DFT results

| crystal | space group | system | functional | remark | result |
|---|---|---|---|---|---|
| CoNiCu3 | Imm2 | - | DFT (PBEsol) | - | net spin moment 0.41 μ_B/atom |
| yttrium aluminum selenide (Y₄AlSe₂) | Cmcm | - | HSE06 hybrid DFT | - | computed band gap 0.00 eV |
| MnCoFe6Pd2Ni2 | Pm | - | DFT-LDA | doubtful | electronic DOS in a window of about ±0.4 eV centered on the Fermi energy 1.189 states/eV per atom; degree of spin polarisation around E_F -11.70 %; maximum site-projected spin moment 2.485 μ_B |
| HgZn4STe4 | Imm2 | (100) surface, 6.4 Å film | r2SCAN meta-GGA | - | computed minimum vertical band gap 1.932 eV |
| LaCoBC | P4/nmm | neutral B vacancy, 32-atom cell | r2SCAN meta-GGA | - | electronic DOS in a window of about ±0.4 eV centered on the Fermi energy 0.677 states/eV per atom; total spin moment per cell 0.000 μ_B; maximum site-projected spin moment 0.000 μ_B |
| Ta₃TiCu₃ intermetallic | P6̄m2 | - | r2SCAN+SOC | - | electronic DOS in a window of about ±0.4 eV centered on the Fermi energy 0.879 states/eV per atom; E_mix (ref. Ta₄Cu₃ and Ti₄Cu₃, both P6/mmm) 6.680 meV per atom |
| magnesium zinc telluride (MgZn₂Te₃) | Cc | substitutional Se impurity at the Te site (site 3 of 3), 1 in 18 | r2SCAN meta-GGA | - | ΔE_sub -0.48 eV |
| Al₃PAsSb | P1 | substitutional Ti impurity at the Al site (site 6 of 6), 1 in 24 | DD-r2SCANH | - | computed maximum gap around the Fermi energy 1.353 eV; computed HOMO-LUMO gap 1.353 eV; total spin moment per cell 1 μ_B; maximum site-projected spin moment 0.899 μ_B |